Simulation summary

r2SCAN predicts that AcPaO4 in R-3m, no. 166 has a calculated energy gap of 3.53 eV.
r2SCAN gives RbBaScSi2O7 in P2_1/m, no. 11 a calculated minimum vertical gap between the valence and conduction bands of 5.43 eV.
r2SCAN predicts that Ca2SiS4 in Fd-3m, no. 227 has a calculated energy gap of 1.13 eV.
RPBE gives the Au(111) surface under −2% strain an energy of the most favorable exchange with the second layer of 0.00 eV, an OH scaling-relation residual of 0.08 eV and a dissolution potential (E_diss) of 1.48 V.
RPBE predicts that the YCuSn (10-12) surface in P6_3mc, no. 186 has a RPBE adsorption energy of C of 2.28 eV.
r2SCAN predicts that half-Heusler ZrNiSi has an atomic volume of 16.2 Å³/atom.
VASP (PBEsol with hybrid band edges) gives SnSe containing 10^19.6 Na atoms/cm³, grown at 550 °C and anion richness 1 (0 = anion-poor, 1 = anion-rich) a log10 p (cm^-3) of 19.64, an acceptor depth of 0.00163 eV, a log₁₀(compensating charge density/cm⁻³) of 15.09 and a supersaturation of the dopant of -0.209 eV.
r2SCAN gives CoNiBe2 in Fm-3m a magnetic moment of 0.00 Bohr magnetons per atom.